Computed values

metal–insulator–metal stack of o-Hf<sub>0.5</sub>Zr<sub>0.5</sub>O<sub>2</sub> and two W(001) contacts, enriched in oxygen by 6.0 atoms per nm², O atom (bonded to 1 W at 1.85 Å and 1 Hf at 1.96 Å with an angle of 126°; 1.5 Å into the orthorhombic Hf0.5Zr0.5O2 from the electrode's outer plane that the polarization points away from) in a stack by LAK ΔSCF on r2SCAN geometries (remark: atoms' shifts narrowly missed their lab check; one small model of the interface; the stack has a lower, rebuilt form; the shift's zero is unsure by a few tenths of an eV) => core-level O 1s binding-energy shift (relative to the mean line 3 to 5.5 Å from the metal in the orthorhombic Hf0.5Zr0.5O2) -0.58 eV
amorphous In-Ga-Zn oxide (In:Ga:Zn = 1:3:2), O atom (neighbours Ga at 1.88 Å (which has 4 O), Ga at 1.90 Å (4 O), Zn at 1.96 Å (4 O); 3.41 Å from the defect) at an O vacancy holding one H (charge +1; as H on metal; the missing O was bonded to 1 In, 1 Ga and 2 Zn; nearest metals Ga at 1.8 Å, Zn at 1.9 Å, In at 2.4 Å, Zn at 2.6 Å and Ga at 3.6 Å) by HSE06 ΔSCF on r2SCAN geometries (remark: not checked against measurements; a learned potential made the glass; without the cell's charged background, about 0.2 eV higher per unit of positive charge) => core-level O 1s binding-energy shift (relative to its element's mean in the defect-free film) -0.58 eV
low-density a-InGaZnO<sub>4</sub> model with ρ = 5.53 g·cm⁻³, O atom (neighbours Zn at 1.96 Å (which has 4 O), Zn at 2.09 Å (4 O), In at 2.11 Å (5 O), In at 2.30 Å (5 O)), defect-free, quenched sample 7 by HSE06 ΔSCF on r2SCAN geometries (remark: not checked against measurements; a learned potential made the glass) => core-level O 1s binding-energy shift (relative to its element's mean in the defect-free film) 0.32 eV
α-Al2O3 (R-3c), C on Al's site next to interstitial H, charge +2, atom: O with 1 C at 1.29 Å and 2 Al at 1.98 to 1.99 Å, 1.3 Å from the defect by HSE06 ΔSCF on r2SCAN geometries (remark: such values missed their lab check) => core-level O 1s binding-energy shift (relative to the perfect crystal) 3.40 eV
amorphous SiO2 on β-Ga2O3(010), O atom (bonded to 1 Si at 1.65 Å and 2 Ga at 1.93 to 1.99 Å; 0.8 Å into the β-Ga2O3 from the interface) in a stack by r2SCAN ΔSCF on HSE06 geometries (remark: atoms' shifts narrowly missed their lab check; one small model of the interface) => core-level O 1s binding-energy shift (relative to the mean line inside the β-Ga2O3) 1.42 eV
In-Ga-Zn oxide (amorphous, 4:1:1 metal atomic ratio), O atom (of a hydroxyl; neighbours Zn at 2.04 Å (which has 4 O), In at 2.15 Å (6 O), In at 2.18 Å (6 O); H at 1.023 Å; 1.02 Å from the defect) at interstitial H (charge -1; as a hydroxyl; nearest metals In at 2.4 Å, Zn at 2.6 Å, In at 2.8 Å, In at 2.8 Å and In at 3.1 Å) by HSE06 ΔSCF on r2SCAN geometries (remark: a learned potential made the glass; metals trap two of the electrons, and in HSE06 such forms are almost never as stable as charge +1; includes a lasting rearrangement of the glass; without the cell's charged background, about 0.2 eV higher per unit of positive charge) => core-level O 1s binding-energy shift (relative to its element's mean in the defect-free film) 0.57 eV
amorphous indium zinc oxide with an atomic In:Zn ratio of 1:1, O atom (neighbours Zn at 2.01 Å (which has 4 O), Zn at 2.05 Å (4 O), In at 2.18 Å (6 O), In at 2.19 Å (6 O)), defect-free, quenched sample 1 by LAK ΔSCF on r2SCAN geometries (remark: not checked against measurements; a learned potential made the glass) => core-level O 1s binding-energy shift (relative to its element's mean in the defect-free film) -0.25 eV
amorphous Al<sub>2</sub>O<sub>3</sub> film on bixbyite-phase In<sub>2</sub>O<sub>3</sub>(001), O atom (bonded to 3 Al at 1.78 to 2.06 Å; 2.2 Å from the defect's centre; 5.4 Å into the amorphous Al2O3 from the interface) at interstitial H (charge +1; 4.2 Å into the amorphous Al2O3 from the interface) in a stack by PBEsol ΔSCF on HSE06 geometries (remark: atoms' shifts narrowly missed their lab check; one small model of the interface; includes a wider rearrangement of the stack; includes this model's interface dipole) => core-level O 1s binding-energy shift (relative to the mean line inside the bixbyite In2O3 without the defect) 1.43 eV, initial-state part of the O 1s shift (relative to the mean line inside the bixbyite In2O3 without the defect) 0.12 eV, final-state (screening) part of the O 1s shift (relative to the mean line inside the bixbyite In2O3 without the defect) 1.31 eV
low-cristobalite SiO<sub>2</sub> (101) facet terminated by single silanols at 4.9/nm², O atom (in Cl3H2HfO3Ti; bonded to H and Hf; accepting an H bond from O) of the adsorbed product of the step Hf-O-H* + TiCl4 → Hf-O-TiCl3* + HCl (earlier: HfCl4 binds at O-H and loses Cl as HCl, then H2O replaces the grafted group's Cl with OH, releasing HCl (three times)), coverage 0.61 per nm² by PBEsol ΔSCF on r2SCAN+rVV10 geometries (remark: not checked against measurements; the product may have lower forms) => core-level O 1s binding-energy shift (relative to O bonded to 2 H in gaseous H2O) -1.72 eV
In-Ga-Zn oxide (amorphous, 2:1:1 metal atomic ratio), O atom (of a hydroxyl; neighbours Zn at 2.05 Å (which has 4 O), In at 2.23 Å (6 O), In at 2.25 Å (6 O); H at 0.979 Å; 0.98 Å from the defect) at interstitial H (charge -1; as a hydroxyl; nearest metals In at 2.6 Å, Zn at 2.6 Å, In at 2.6 Å, In at 2.6 Å and Zn at 2.7 Å) by HSE06 ΔSCF on r2SCAN geometries (remark: a learned potential made the glass; it may ionize in a larger cell; metals trap two of the electrons, and in HSE06 such forms are almost never as stable as charge +1; without the cell's charged background, about 0.2 eV higher per unit of positive charge) => core-level O 1s binding-energy shift (relative to its element's mean in the defect-free film) 1.51 eV
bare Ru(0001), O atom (bonded to C and Hf) of intact adsorbed Hf(OMe)4, coverage 0.99 per nm² by RPBE ΔSCF on r2SCAN+rVV10 geometries (remark: not checked against measurements; the hole is probably overscreened in this small cell) => core-level O 1s binding-energy shift (relative to O bonded to C and Hf in gaseous Hf(OMe)4, after adding the adsorbate-free surface's work function) -0.58 eV
amorphous indium gallium oxide with an atomic In:Ga ratio of 1:5, O atom (neighbours Ga at 1.85 Å (which has 4 O), Ga at 1.92 Å (5 O), Ga at 1.98 Å (5 O)), defect-free, quenched sample 1 by LAK ΔSCF on r2SCAN geometries (remark: not checked against measurements; a learned potential made the glass) => core-level O 1s binding-energy shift (relative to its element's mean in the defect-free film) -0.24 eV